Calculated properties

Ta$_{5}$Ra$_{2}$O$_{9}$ in P4/mmm was studied in DFT (r2SCAN), where its net magnetic moment μ equals 0.00 μB per atom.

Sc3MoN4 in P2/c was studied in DFT (r2SCAN), where its net magnetic moment μ equals 0.00 μB per atom.

Within DFT (r2SCAN), Al$_{5}$La$_{3}$O$_{12}$ garnet is found to have a net magnetic moment μ of 0.00 μB per atom.

Within r2SCAN+U+rVV10, VMnO$_{4}$ in Imma is found to have a net magnetic moment μ of 0.00 μB per atom.